Computed values

When gaseous IrI(CO)2 (name: dicarbonyliodoiridium) is calculated with ωB97M-V//ωB97X-D3(BJ), the Ir 5d weight in the hole orbital created by vertical ionization is 79 %, the Ir 6s weight in the hole orbital created by vertical ionization is 17 % and the RMS radius of the orbital vacated by vertical ionization is 1.2 angstrom.
When the [Zn(C$_5$H$_5$N)(H$_2$O)$_5$]2+ cation in aqueous media (octahedral, singlet, ligand bound by 1 ring N; ligand, in any protonation state: pyridine) is calculated with B3LYP-D4/C-PCM with no outer waters, the O–H bond length for the most positively charged H is 0.971 angstrom, the zero-point vibrational energy is 557.2 kJ/mol and the zinc coordination number (CN) is 6.
We ran r²SCAN on a nickel dopant on an aluminum site (NiAl) in zinc-blende aluminum arsenide and found that its QTAIM charge of the Ni atom with the defect in the -1 charge state is 0.41 e and its QTAIM charge of the Ni atom with the defect in the -2 charge state is 0.22 e.
We ran PBEsol on HSE06 geometries on a complex of a nitrogen dopant on an oxygen site and antisite zinc on the gallium sublattice (NO–ZnGa) in monoclinic IGZO (InGaZnO$_4$) (space group No. 10) (Ga and Zn ordered in rows, charge +3, spin 1/2, on the O site with 1 Ga and 3 In at a mean 2.15 Å, about C1 symmetry, nucleus: O with 1 N at 1.34 Å, 1 Zn at 2.10 Å and 1 In at 2.32 Å, 1.34 Å from the atom with the most spin) and found that its isotropic ¹⁷O hyperfine constant A$_{iso}$ is -7.98 MHz, its axial component of the ¹⁷O hyperfine tensor, (A∥ − A$_{iso}$)/2 is -31.5 MHz, its C$_Q$(¹⁷O) is -10.5 MHz and its ∫(ρ↑ − ρ↓) dV over the atom's Voronoi cell is 0.186 electrons.
When P21/c HfO$_2$ with 12.5% of the cations replaced by Sc and 12.5% by Ta (zero pressure, one Hf$_{24}$Sc$_4$Ta$_4$O$_{64}$ SQS) is calculated with r²SCAN, the mean strain-clamped static permittivity, electronic plus ionic is 18.6, the lowest principal low-frequency permittivity at constant strain, electronic plus ionic is 15.2, the intermediate principal value of the clamped static dielectric tensor is 19.3 and the largest principal static dielectric constant at fixed strain is 21.4.
We ran LAK ΔSCF on r2SCAN geometries on an O atom (neighbours Ga at 1.88 Å (which has 4 O), In at 2.22 Å (6 O), Zn at 2.28 Å (5 O), In at 2.35 Å (6 O)) in amorphous In-Ga-Zn-O (In:Ga:Zn = 4:1:1) (sample 3, generated by quenching, no defect introduced) (remark: not checked against measurements; a learned potential made the glass) and found that its oxygen 1s core-level binding energy minus its mean value in the film without defects is 0.02 eV.
We ran DD-r2SCAN on substitutional scandium (ScSi) in diamond cubic silicon (lowest formation energy configuration for each q) and found that its algebraically smallest eigenvalue of P$_{ij}$, the elastic dipole tensor, in the +1 charge state with E$_F$ at the valence-band edge (positive if the crystal expands) is -10.2 eV, its intermediate principal value of the elastic dipole tensor (positive = expansive) for charge state +1, Fermi level at the VBM is 9.9 eV and its P$_{max}$(q = +1, E$_F$ = E$_{VBM}$), largest eigenvalue of the elastic dipole tensor (positive = expansion) is 9.9 eV.
When interstitial F at the coincidence interface of Pnma NiSi(010) with two sheets of graphene (most stable interstitial site, one solute atom per 1.13 nm², matched at 4:21 surface cells, rotated by 12.6°, graphene strained by 2.4% and 1%) is calculated with r2SCAN+rVV10 (remark: not checked against measurements; an idealized interface, with no sites tried inside the graphene), the segregation energy referenced to an interstitial site in bulk NiSi (negative values favor segregation) is -4.91 eV.
We ran harmonic transition-state theory on rev-vdW-DF2 on NH$_2$* → NH* + H* on the Si-terminated NbSi$_2$(10$\bar{1}$2) surface (remark: this method missed its lab check on barriers; the surface itself rearranges) and found that its log10(k$_f$/s⁻¹) at 200 °C is 1.2, its log10(k$_f$/s⁻¹) at 300 °C is 3.3, its log10(k$_f$/s⁻¹) at 400 °C is 4.7 and its log10 of the reverse rate coefficient in s⁻¹ per surface site at 300 °C, for unit coverages of the reacting species is 0.5.
When the transition state for the protolysis reaction Rh(CH2CHCH2)3 + (CH3)2NNH2 → Rh(CH3N(CH3)NH)(CH2CHCH2)2 + CH3CHCH2 in the gas phase (singlet path) is calculated with ωB97X-D3(BJ), the magnitude of the imaginary vibrational frequency is 1344 1/cm and the net charge of the first reactant fragment from Hirshfeld population analysis is 0.03 e.
When gaseous W(NtBu)2 (name: bis(tert-butylimido)tungsten) is calculated with ωB97M-V//ωB97X-D3(BJ) (remark: spin-contaminated), the W 6s weight in the hole orbital created by vertical ionization is 48 %, the W 5d weight in the hole orbital created by vertical ionization is 45 % and the RMS radius of the orbital vacated by vertical ionization is 1.6 angstrom.
We ran RPBE ΔSCF on r2SCAN+rVV10 geometries on a surface Co atom (bonded to 7 Si, and to Mo of the adsorbate; 0.6 Å below the adsorbate-free surface's top heavy atom) beside reacted Mo(CO)6 (split into C5MoO5 (on Co and Si) and CO (on Co)) on clean Si-Co-Si trilayer-terminated CoSi$_2$(111) (surface coverage 0.91 nm⁻²) (remark: its lab check passed, but had no case like this; its calibration, in a metal, may not carry over; other products may be lower) and found that its binding energy of the Co 2p3/2 photoemission line (zero at the Fermi level, calibrated using one measured line) is 778.42 eV.